DFT results

LAK with a full core hole on r2SCAN geometries predicts that an O atom (neighbours Ga at 1.82 Å (which has 4 O), Ga at 1.85 Å (4 O), In at 2.15 Å (5 O); 3.75 Å from the defect) at an O vacancy (charge +2; the missing O was bonded to 1 In, 1 Ga and 2 Zn; nearest metals Zn at 1.9 Å, Ga at 2.2 Å, In at 2.6 Å, Zn at 2.7 Å and Zn at 3.0 Å) in amorphous InGaZnO4 of low density (4.75 g/cm³) (remark: such values missed their lab check; a learned potential made the glass; includes a lasting rearrangement of the glass) has an O K-edge XANES onset shift (same atom, with defect minus without) of -0.64 eV and a change in oxygen K-edge X-ray absorption centroid energy from that of the same atom without the defect of 0.40 eV.